{"formula": "β-Ga2O3", "sg": "No. 12", "case": "silicon substituting for gallium adjacent to beryllium substituting for gallium, net charge 0, at the Ga lattice position having 4 O atoms 1.84 to 1.87 Å away", "xc": "r2SCAN", "remark": "such values missed their lab check", "initial-state O 1s binding-energy shift from the perfect crystal (one atom 3.0 Å from the defect's centre, the higher in value of 2 sorts there) [eV]": 0.54}
{"formula": "amorphous oxide of In and Zn in the atomic ratio 1:5", "case": "Zn atom (bonded to 4 O at 1.93 to 2.06 Å) (the lower in coupling of 2 such), defect-free quenched configuration #4", "xc": "r2SCAN", "remark": "such values missed their lab check; a learned potential made the glass", "quadrupole coupling C_Q of ⁶⁷Zn [MHz]": 16.8, "field-gradient asymmetry η": 0.68}
{"formula": "the gas-phase ligand exchange Sb(N(CH3)2)3 + Si2H6 → SbH(N(CH3)2)2 + CH3N(CH3)SiH2SiH3", "xc": "transition-state theory with Eckart tunneling on PW6B95-D3(BJ)//ωB97X-D3(BJ)", "remark": "not checked against measurements", "log10 of the rate constant in cm³ molecule⁻¹ s⁻¹ (100 °C, high-pressure limit)": -22.6, "log10 of the rate constant in cm³ molecule⁻¹ s⁻¹ (200 °C, high-pressure limit)": -21.1, "log10 of the rate constant in cm³ molecule⁻¹ s⁻¹ (300 °C, high-pressure limit)": -20.1, "log10 of the rate constant in cm³ molecule⁻¹ s⁻¹ (400 °C, high-pressure limit)": -19.3}
{"formula": "TaTiN2", "sg": "No. 141", "case": "vacancy-mediated migration of cadmium, ordered alloy, substitutional on the N site, paired with a N vacancy", "xc": "RPBE on r2SCAN geometries", "remark": "not checked against measurements", "solute-vacancy binding energy (positive if they attract) [eV]": 0.61}
{"formula": "the reaction SiH3CH3* → SiH2CH3* + H* on Si-terminated PtSi(011) (axes b < a < c) precovered with 4.4 PF3 per nm²", "case": "1.58 nm² cell", "xc": "r2SCAN+rVV10//rev-vdW-DF2", "remark": "the same calculation in rev-vdW-DF2 missed its lab check on clean surfaces' barriers; the layer rearranges into a lower form than its reference; the layer has a lower arrangement that the search missed; counts from the reactant's rearranged layer; the search may have missed a lower arrangement of the layer", "activation barrier from the adsorbed reactant [eV]": 0.46}
{"formula": "ZnSe (space group F-43m) doped with Cu to 1.4×10²¹ cm⁻³ (6.25% substitution of Zn)", "case": "periodic neutral impurities, r2SCAN lattice of the undoped host, spin-orbit coupling neglected", "xc": "HSE06 on r2SCAN geometries", "remark": "this method missed its lab check", "computed change in the band gap on doping (between the host-like band edges) [eV]": -0.176}
{"formula": "individual Mn atom on the (110) surface of Ta", "case": "no reaction with the surface", "xc": "r2SCAN+rVV10", "remark": "this method missed its lab check", "binding energy against the free atom (positive if bound) [eV]": 3.45}
{"formula": "antipolar orthorhombic (Pbca) Hf0.5Zr0.5O2 with uncompensated vacancies on 1.56% of the O sites", "case": "clamped to the polar phase's (111) plane at +2% biaxial strain, in its own lowest orientation, one quasi-random Hf16Zr16O63 cell", "xc": "r2SCAN", "remark": "not checked against measurements", "energy relative to the polar Pca21 film [meV per formula unit]": -3.9}
{"formula": "adsorbate-free TiN(100)", "case": "one impact of a neutral 35 eV Ar atom, normal incidence (polar angle 0°), impact parameter 0.1 Å to the highest atom (N), 0.10 Å to top N and 0.10 Å to Ti 2.2 Å below the top, slab temperature 0 K, depths below the host's topmost atom, negative above", "xc": "r2SCAN molecular dynamics", "remark": "one trajectory, not a mean", "kinetic energy of the projectile (at 1 fs) [eV]": 35.03, "kinetic energy of the projectile (at 6 fs) [eV]": 34.86, "kinetic energy of the projectile (at 11 fs) [eV]": 33.68, "kinetic energy of the projectile (at 16.3 fs) [eV]": 27.34, "kinetic energy of the projectile (at 22.6 fs) [eV]": 14.53, "kinetic energy of the projectile (at 25.4 fs) [eV]": 9.80}
{"formula": "amorphous oxide with a metal composition of In:Ga:Zn = 4:1:1", "case": "O atom (bonded to 3 In and 1 Zn at 2.11 to 2.21 Å), defect-free quenched configuration #7", "xc": "r2SCAN", "remark": "such values missed their lab check; a learned potential made the glass", "quadrupole coupling C_Q of ¹⁷O [MHz]": 2.58, "field-gradient asymmetry η": 0.82}
{"formula": "non-polar orthorhombic (Pbcn) HfO2 with Gd on 6.25% of the cation sites and compensating vacancies on 1.56% of the O sites", "case": "clamped to the polar phase's (111) plane at +2% biaxial strain, in its own lowest orientation, one quasi-random Hf30Gd2O63 cell", "xc": "r2SCAN+rVV10", "remark": "not checked against measurements", "shortest edge of the pseudocubic cell [Å]": 5.041, "middle edge of the pseudocubic cell [Å]": 5.195, "longest edge of the pseudocubic cell [Å]": 5.490}
{"formula": "α-cristobalite SiO2(101) with 4.9 single silanols per nm²", "case": "band of the O-H stretch of weakly hydrogen-bonded OH bonded to Si (the highest in wavenumber of 3 such; one mode per cell) at the reacting site after the step O-H* + HfCp2Cl2 → O-Hf(C5H5)2Cl* + HCl, 1.6 nm² cell", "xc": "PBEsol", "remark": "not checked against measurements; the product may have lower forms; rough, from few k-points", "infrared intensity (per cell, summed over both in-plane directions) [km/mol]": 280}
{"formula": "pristine copper (111) substrate", "case": "surface Cu atom (bonded to 9 Cu, and to Cl and Mo of the adsorbate; 0.2 Å above the adsorbate-free surface's top heavy atom; one of 2 alike) beside the adsorbed product of the step MoO2Cl2 → MoOCl2* + O*, surface coverage 1.14 nm⁻²", "xc": "r2SCAN on r2SCAN+rVV10 geometries", "remark": "not fully relaxed in its magnetic state; the product may have lower forms", "Bader charge of Cu (ground state) [e]": 0.14, "Bader charge of Cu (with the core hole, counting its charge) [e]": 0.65, "range of the initial-state Cu 2p3/2 shifts over the like atoms (highest less lowest) [eV]": 0.14}
{"formula": "amorphous In-Ga-Zn oxide (In:Ga:Zn = 2:1:3)", "case": "O atom (neighbours Zn at 2.00 Å (which has 4 O), In at 2.12 Å (5 O), In at 2.20 Å (4 O), Zn at 2.27 Å (5 O); 2.88 Å from the defect) at an O vacancy (charge 0; the missing O was bonded to 3 In and 1 Zn; nearest metals Zn at 1.9 Å, In at 1.9 Å, In at 2.1 Å, In at 2.3 Å and Ga at 3.3 Å), 1 eV broadening, energy scale calibrated to ZnO's measured peak", "xc": "r2SCAN with a full core hole", "remark": "such values missed their lab check; a learned potential made the glass", "peak energy of the O K-edge absorption (5th of 5 peaks) [eV]": 546.1}
{"formula": "pristine (111) facet of Rh", "case": "ordered monolayer of the phosphonic acid C10H6F17O3P (R-PO(OH)2 → RPO3H* + ½ H2, R = 1H,1H,2H,2H-perfluorodecyl), 3.22 molecules per square nanometre, with 2 in the computational cell", "xc": "BEEF-vdW on rev-vdW-DF2 geometries", "remark": "this kind of calculation missed its lab check; such changes were mostly too negative", "change in work function on coating [eV]": -0.44}
{"formula": "pristine W(110) slab", "case": "band of the W-C stretch of CH bonded to two C and W (mixed with the skeletal bend at CH bonded to two C and three W; bend of CH bonded to two C and W; the higher in wavenumber of 2 such; one mode per cell) at the reacting site after the step RuCp2 → Ru(C5H5)* + C5H5*, 1.1 nm² supercell", "xc": "r2SCAN+rVV10", "remark": "not checked against measurements; the product may have lower forms", "infrared intensity (per cell, field normal to the surface) [km/mol]": 0.0}
{"formula": "reaction AlCpI* → AlI* + (Cp)* on Al-terminated NiAl(100)", "xc": "harmonic transition-state theory on RPBE//rev-vdW-DF2", "remark": "the barrier may be far too high, as the path may not begin at the reactant's lowest pose; further bonds break past the saddle", "log10 of the backward rate constant in s⁻¹ (300 °C, per site at unit coverages)": -1.7}
{"formula": "BSG oxide with a 4:15 B-to-Si atomic ratio (simulation cell Si30B8O72)", "case": "one N2 molecule, at one cell's bottleneck, in a ring of 9 Si, 1 B and 10 O atoms, centred 1.98 Å from the nearest atom of the undisturbed glass, closest contact N to B 2.50 Å", "xc": "r2SCAN+rVV10", "remark": "the glass is a bond-switching model", "length of the hop over the barrier [Å]": 4.1, "largest net move of an atom of the glass in the hop over the barrier [Å]": 0.7, "barrier of that single hop from its shallower side (at coarser settings) [eV]": 0.01, "barrier of that single hop from its deeper side (at coarser settings) [eV]": 0.99}
{"formula": "amorphous Ga-Zn oxide (Ga:Zn = 1:1)", "case": "O atom (bonded to 4 Zn at 1.94 to 1.99 Å), defect-free, quenched sample 7", "xc": "HSE06 on r2SCAN geometries", "remark": "such values missed their lab check; a learned potential made the glass", "quadrupole coupling C_Q of ¹⁷O [MHz]": 0.63}
{"formula": "reaction Si2H6* → 2 SiH3* on Ni/Si-terminated NiSi(111) precovered with 1.9 (Cp) per nm²", "case": "1.54 nm² surface supercell", "xc": "optB88-vdW//rev-vdW-DF2", "remark": "the same calculation in rev-vdW-DF2 missed its lab check on clean surfaces' barriers; only an estimate, as no saddle converged; it binds differently on the clean surface; the clean surface's cell may differ in width", "energy of the transition state less that on the clean surface, both relative to the gas [eV]": -0.20}
{"formula": "monoclinic HfO2", "sg": "P21/c", "case": "Mg on Hf's site next to S on O's site, charge +2, on the O site with 3 Hf at 2.04 to 2.14 Å", "xc": "r2SCAN", "remark": "such values missed their lab check", "initial-state O 1s binding-energy shift from the perfect crystal (one atom 3.2 Å from the defect's centre) [eV]": 0.56, "initial-state O 1s binding-energy shift from the perfect crystal (one atom 3.3 Å from the defect's centre) [eV]": 0.60, "initial-state O 1s binding-energy shift from the perfect crystal (one atom 3.5 Å from the defect's centre) [eV]": 0.50, "initial-state O 1s binding-energy shift from the perfect crystal (one atom 3.7 Å from the defect's centre) [eV]": 0.46, "initial-state O 1s binding-energy shift from the perfect crystal (one atom 3.8 Å from the defect's centre) [eV]": 0.92, "initial-state O 1s binding-energy shift from the perfect crystal (one atom 4.7 Å from the defect's centre) [eV]": 0.56}
{"formula": "O on N's site with added H near the interface of Al2O3 on GaN(0001)", "case": "6.2 Å deep in GaN, interface 2, N-face (000-1) GaN/Al2O3", "xc": "HSE06", "remark": "one site in one model; the passivant doesn't stay bonded at the defect; not checked against measurements", "binding energy (positive if bound) relative to a free H atom (Fermi level at the VBM of GaN) [eV]": 2.73, "binding energy (positive if bound) relative to a free H atom (Fermi level at mid-gap of GaN) [eV]": 1.13, "binding energy (positive if bound) relative to a free H atom (Fermi level at the CBM of GaN) [eV]": 1.43}
{"formula": "the gas-phase silylation SiBr4 + SiH2Cl2 → SiHCl2SiBr3 + HBr", "xc": "transition-state theory with Eckart tunneling on ωB97M-V//ωB97X-D3(BJ)", "remark": "not checked against measurements", "log10 of the reaction probability per collision (100 °C, high-pressure limit)": -42.0, "log10 of the reaction probability per collision (200 °C, high-pressure limit)": -34.2, "log10 of the reaction probability per collision (300 °C, high-pressure limit)": -29.0, "log10 of the reaction probability per collision (400 °C, high-pressure limit)": -25.4}
{"formula": "RuSi", "sg": "No. 221", "case": "pulled along [111] under a steady isostatic pressure of 4 GPa, otherwise free to deform, stress and strain zeroed after pressurization", "xc": "r2SCAN", "lowest phonon frequency (over a small supercell's wavevectors without the translations, negative if imaginary, at 5% tensile strain) [THz]": 3.15, "lowest phonon frequency (over a small supercell's wavevectors without the translations, negative if imaginary, at 7.5% tensile strain) [THz]": 1.53}
{"formula": "(OH + H)/Ge(100)-(2×1) (one pair per dimer, all OH on one side of the row)", "case": "C atom (in C2H6Al; bonded to 3 H and Al; one of 2 alike) of the adsorbed product of the step O-H* + AlMe3 → O-AlMe2* + CH4, surface coverage 0.78 nm⁻²", "xc": "HSE06 ΔSCF on r2SCAN+rVV10 geometries", "remark": "its lab check passed, but had no case like this; the product may have lower forms", "core-level C 1s binding energy (from the vacuum level of the adsorbate-free surface, calibrated to one measured line) [eV]": 287.76}
{"formula": "short-circuited stack of SrO-terminated SrRuO3(001) bottom electrode, tetragonal P4mm BaTiO3 (001) film and Au(001) top electrode", "case": "17 cation planes, TiO2-terminated, cubic perovskite SrRuO3 and fcc Au electrodes strained to the film, abrupt single-domain model, P down, planes numbered from the top interface", "xc": "r2SCAN+rVV10", "remark": "not checked against measurements", "out-of-plane polar cation-anion offset in cation plane 13 [Å]": 0.14, "out-of-plane polar cation-anion offset in cation plane 14 [Å]": 0.12, "out-of-plane polar cation-anion offset in cation plane 15 [Å]": 0.14, "out-of-plane polar cation-anion offset in cation plane 16 [Å]": 0.13, "out-of-plane polar cation-anion offset in cation plane 17 [Å]": 0.10}
{"formula": "fifth transition state in the aqueous cleavage of the Si-O bond of SiF3-OSn(OH)3 (a cluster model of a silicate of Sn) by H3PO4", "case": "3 further explicit waters, etchant at 1 mol/L, associative path; at this point: Si-O breaks", "xc": "B3LYP-D4/C-PCM", "Si-O distance (bond to the leaving group) [Å]": 2.388, "magnitude of the imaginary frequency [cm-1]": 49}
{"formula": "aqueous reaction of the HF2⁻ ion with NbO(OH)2-NHNbO(OH)2 (a model cluster for the oxidised surface of niobium nitride) that breaks the Nb–N bond", "case": "with 3 extra explicit water molecules and 1 M etchant, route where the new group first attaches to the metal", "xc": "ωB97M-V/C-PCM//B3LYP-D4", "remark": "this method missed its lab check; the vibrations don't confirm a saddle; includes the metal's uptake of water; the metal may hold too few waters; forms with a further bridge, which can be much lower, were left out", "Gibbs energy of the third transition state relative to the separated reactants (Nb-N breaks, 25 °C) [kJ/mol]": -131.0}
{"formula": "interstitial hydrogen in amorphous indium tin zinc oxide (In:Sn:Zn = 1:1:1)", "case": "mean of the values at the individual sites", "xc": "HSE06 + transition-state theory with r2SCAN prefactors", "remark": "a learned potential made the glass; not checked against measurements; in r2SCAN it would probably ionise first at some sites; a larger cell would probably lower r2SCAN's barrier at some sites", "log10 of the lowest-barrier hop's rate per second (charge -1, H moves among the metals, at 100 °C)": 0.5, "log10 of the lowest-barrier hop's rate per second (charge -1, H moves among the metals, at 250 °C)": 4.2, "log10 of the lowest-barrier hop's rate per second (charge -1, H moves among the metals, at 400 °C)": 6.3}
{"formula": "cubic Y2O3", "case": "copper substituting for yttrium, charge +2, spin 1, on the Y site with 6 O at a mean 2.28 Å, about C1 symmetry, nucleus: Y with 6 O at 2.18 to 2.36 Å, 2.27 Å from the atom with the most spin", "xc": "HSE06", "remark": "a lower, rearranged state exists", "net spin on the atom (in its Voronoi cell) [electrons]": -0.011, "net s spin on the atom (in its PAW sphere) [electrons]": -0.003, "net p spin on the atom (in its PAW sphere) [electrons]": -0.002, "net d spin on the atom (in its PAW sphere) [electrons]": -0.017, "net f spin on the atom (in its PAW sphere) [electrons]": 0.004}
{"formula": "RhSi", "sg": "No. 62", "case": "Sn impurity, chemical potentials bounded by the elemental phases or spontaneous vacancy formation, competing compounds not considered", "xc": "optB86b-vdW on r2SCAN geometries", "remark": "not checked against measurements", "equilibrium activation energy of diffusion as an interstitial, from its most stable site (Rh-rich) [eV]": 5.86, "equilibrium activation energy of diffusion as an interstitial, from its most stable site (Si-rich) [eV]": 4.29}
{"formula": "amorphous Ga-Zn oxide (Ga:Zn = 5:1)", "case": "O atom (bonded to 2 Ga; to 3 Ga without the defect; 2.06 Å from the defect) at an O vacancy (charge +2; the missing O was bonded to 4 Ga; nearest metals Ga at 2.0 Å, Ga at 2.1 Å, Ga at 2.3 Å, Ga at 2.4 Å and Ga at 3.6 Å)", "xc": "r2SCAN", "remark": "such values missed their lab check; a learned potential made the glass", "quadrupole coupling C_Q of ¹⁷O [MHz]": -5.67, "field-gradient asymmetry η": 0.62}